First-principles data

## BiCa₂MgSb (space group Cmc2₁, orthorhombic)
r2SCAN with spin–orbit coupling results
remark: The undoped crystal's own electrons and holes change the coefficient by 10 μV/K or more up to 10¹⁹ per cm³ at 600 K and up to 10¹⁹ at 900 K, and the second set's often at heavier doping and lower temperature too. Those values hang on the gap, and on giving electrons and holes the same relaxation time. r2SCAN usually makes a gap too narrow. HSE06 gives these bands a gap of 0.35 eV
undoped conductivity over relaxation time (a, 300 K): 0.010 ×10¹⁸ per Ω m s
undoped conductivity over relaxation time (a, 600 K): 0.32 ×10¹⁸ per Ω m s
undoped conductivity over relaxation time (a, 900 K): 1.3 ×10¹⁸ per Ω m s
undoped conductivity over relaxation time (b, 300 K): 0.0051 ×10¹⁸ per Ω m s
undoped conductivity over relaxation time (b, 600 K): 0.15 ×10¹⁸ per Ω m s
undoped conductivity over relaxation time (b, 900 K): 0.58 ×10¹⁸ per Ω m s

## BaBi₄O₁₂Sr₃ (space group P1, triclinic)
r2SCAN with spin–orbit coupling results
remark: The undoped crystal's own electrons and holes change the coefficient by 10 μV/K or more up to 10¹⁸ per cm³ at 600 K and up to 10¹⁹ at 900 K, and the second set's often at heavier doping and lower temperature too. Those values, of which some even have their sign reversed, hang on the gap, and on giving electrons and holes the same relaxation time. r2SCAN usually makes a gap too narrow. HSE06 gives these bands a gap of 0.96 eV
undoped conductivity over relaxation time (300 K): 7.3e-05 ×10¹⁸ per Ω m s
undoped conductivity over relaxation time (600 K): 0.039 ×10¹⁸ per Ω m s
undoped conductivity over relaxation time (900 K): 0.41 ×10¹⁸ per Ω m s

## Sn3S4 (space group R-3m)
r2SCAN with spin–orbit coupling results
remark: The undoped crystal's own electrons and holes change the coefficient by 10 μV/K or more up to 10²¹ per cm³ at 300 K, up to 10²¹ at 600 K and up to 10²¹ at 900 K, and the second set's often at heavier doping and lower temperature too. Those values hang on the overlap, and on giving electrons and holes the same relaxation time. r2SCAN can close a real gap. HSE06 gives these bands no gap
undoped conductivity over relaxation time (a, 300 K): 130 ×10¹⁸ per Ω m s
undoped conductivity over relaxation time (a, 600 K): 140 ×10¹⁸ per Ω m s
undoped conductivity over relaxation time (a, 900 K): 150 ×10¹⁸ per Ω m s
undoped conductivity over relaxation time (c, 300 K): 46 ×10¹⁸ per Ω m s
undoped conductivity over relaxation time (c, 600 K): 46 ×10¹⁸ per Ω m s
undoped conductivity over relaxation time (c, 900 K): 47 ×10¹⁸ per Ω m s

## CuScSe₄Zr (space group Imma, orthorhombic)
HSE06 with spin–orbit coupling results
undoped conductivity over relaxation time (a, 300 K): 0.0023 ×10¹⁸ per Ω m s
undoped conductivity over relaxation time (a, 600 K): 0.12 ×10¹⁸ per Ω m s
undoped conductivity over relaxation time (a, 900 K): 0.64 ×10¹⁸ per Ω m s
undoped conductivity over relaxation time (b, 300 K): 0.0026 ×10¹⁸ per Ω m s
undoped conductivity over relaxation time (b, 600 K): 0.15 ×10¹⁸ per Ω m s
undoped conductivity over relaxation time (b, 900 K): 0.73 ×10¹⁸ per Ω m s

## CaIn₄Ir (space group Pmma, orthorhombic)
HSE06 with spin–orbit coupling results
undoped conductivity over relaxation time (300 K): 260 ×10¹⁸ per Ω m s
undoped conductivity over relaxation time (600 K): 260 ×10¹⁸ per Ω m s
undoped conductivity over relaxation time (900 K): 250 ×10¹⁸ per Ω m s

## La₄N₂SeTe₂ (space group C2/m, monoclinic)
r2SCAN with spin–orbit coupling results
remark: The undoped crystal's own electrons and holes change the coefficient by 10 μV/K or more up to 10¹⁸ per cm³ at 900 K, and the second set's often at heavier doping and lower temperature too. Those values hang on the gap, and on giving electrons and holes the same relaxation time. r2SCAN usually makes a gap too narrow. HSE06 gives these bands a gap of 1.21 eV
undoped conductivity over relaxation time (600 K): 0.0012 ×10¹⁸ per Ω m s
undoped conductivity over relaxation time (900 K): 0.037 ×10¹⁸ per Ω m s

## Cu₂HgSe₂SiTe₂ (space group C2, monoclinic)
r2SCAN with spin–orbit coupling results
remark: The undoped crystal's own electrons and holes change the coefficient by 10 μV/K or more up to 10¹⁹ per cm³ at 600 K and up to 10²⁰ at 900 K, and the second set's often at heavier doping and lower temperature too. Those values, of which some even have their sign reversed, hang on the gap, and on giving electrons and holes the same relaxation time. r2SCAN usually makes a gap too narrow. HSE06 gives these bands a gap of 0.76 eV
undoped conductivity over relaxation time (300 K): 0.019 ×10¹⁸ per Ω m s
undoped conductivity over relaxation time (600 K): 0.35 ×10¹⁸ per Ω m s
undoped conductivity over relaxation time (900 K): 1.4 ×10¹⁸ per Ω m s

## I₂PdTe (space group P-1, triclinic)
r2SCAN with spin–orbit coupling results
remark: The undoped crystal's own electrons and holes change the coefficient by 10 μV/K or more up to 10¹⁸ per cm³ at 300 K, up to 10²⁰ at 600 K and up to 10²⁰ at 900 K, and the second set's often at heavier doping and lower temperature too. Those values, of which some even have their sign reversed, hang on the gap, and on giving electrons and holes the same relaxation time. r2SCAN usually makes a gap too narrow. HSE06 gives these bands a gap of 0.49 eV
undoped conductivity over relaxation time (300 K): 0.054 ×10¹⁸ per Ω m s
undoped conductivity over relaxation time (600 K): 0.86 ×10¹⁸ per Ω m s
undoped conductivity over relaxation time (900 K): 2.9 ×10¹⁸ per Ω m s

## Sr2NbO3N (space group Cmcm)
r2SCAN with spin–orbit coupling results
remark: The undoped crystal's own electrons and holes change the coefficient by 10 μV/K or more up to 10¹⁸ per cm³ at 900 K, and the second set's often at heavier doping and lower temperature too. Those values hang on the gap, and on giving electrons and holes the same relaxation time. r2SCAN usually makes a gap too narrow. HSE06 gives these bands a gap of 1.52 eV
undoped conductivity over relaxation time (600 K): 0.0011 ×10¹⁸ per Ω m s
undoped conductivity over relaxation time (900 K): 0.038 ×10¹⁸ per Ω m s

## Cu2ZrTeS2 (space group C2/m)
r2SCAN with spin–orbit coupling results
remark: The undoped crystal's own electrons and holes change the coefficient by 10 μV/K or more up to 10¹⁹ per cm³ at 600 K and up to 10¹⁹ at 900 K, and the second set's often at heavier doping and lower temperature too. Those values hang on the gap, and on giving electrons and holes the same relaxation time. r2SCAN usually makes a gap too narrow. HSE06 gives these bands a gap of 0.65 eV
undoped conductivity over relaxation time (third, 300 K): 0.0036 ×10¹⁸ per Ω m s
undoped conductivity over relaxation time (third, 600 K): 0.10 ×10¹⁸ per Ω m s
undoped conductivity over relaxation time (third, 900 K): 0.34 ×10¹⁸ per Ω m s

## BaLaAgSe3 (space group Cmcm)
r2SCAN with spin–orbit coupling results
undoped conductivity over relaxation time (900 K): 6.7e-05 ×10¹⁸ per Ω m s

## Ge₇Si₉ (space group P1, triclinic)
r2SCAN with spin–orbit coupling results
remark: The undoped crystal's own electrons and holes change the coefficient by 10 μV/K or more up to 10¹⁹ per cm³ at 900 K, and the second set's often at heavier doping and lower temperature too. Those values hang on the gap, and on giving electrons and holes the same relaxation time. r2SCAN usually makes a gap too narrow. HSE06 gives these bands a gap of 1.00 eV
undoped conductivity over relaxation time (best conducting, 600 K): 0.013 ×10¹⁸ per Ω m s
undoped conductivity over relaxation time (best conducting, 900 K): 0.23 ×10¹⁸ per Ω m s
undoped conductivity over relaxation time (second, 600 K): 0.013 ×10¹⁸ per Ω m s
undoped conductivity over relaxation time (second, 900 K): 0.22 ×10¹⁸ per Ω m s
undoped conductivity over relaxation time (third, 600 K): 0.011 ×10¹⁸ per Ω m s
undoped conductivity over relaxation time (third, 900 K): 0.21 ×10¹⁸ per Ω m s